DFT results

YMgAu2Ga2 [P-3m1] | DFT-r2SCAN | stiffness matrix element C11 185 GPa | stiffness matrix element C12 92.2 GPa | stiffness matrix element C13 61.2 GPa | stiffness matrix element C33 101 GPa | stiffness matrix element C44 31.6 GPa | stiffness matrix element C14 1.0 GPa
YRh6Ga5 [Cmmm] | DFT-r2SCAN | stiffness matrix element C11 269 GPa | stiffness matrix element C12 121 GPa | stiffness matrix element C13 177 GPa | stiffness matrix element C22 275 GPa | stiffness matrix element C23 167 GPa | stiffness matrix element C33 194 GPa